Calculated properties

Within PBEsol, Fe incorporated on the Mo sublattice (Fe<sub>Mo</sub>) in MoSi<sub>4</sub>Ti<sub>3</sub> (Pmmm) (biaxially strained by -1.5% in the ordered crystal's own (010) plane, 1 out of 4) is found to have a density of states within about 0.4 eV of the Fermi level of 0.654 states/eV per atom, a spin polarisation near the Fermi level of -0.69 %, a net spin moment of the cell of 1.975 μB and a largest spin moment on one atom of 1.711 μB.
Li4ClF3 (Pm-3m) was studied in LDA, where its volume equals 10.0 Å³/atom.
Li2TaNbO6 (R3) was studied in PW91, where its formation energy equals -2.67 eV/atom.
Within r2SCAN, Al<sub>3</sub>Cu(010) surface (C2/m) (film thickness 5.6 Å) is found to have a work function of 4.45 eV.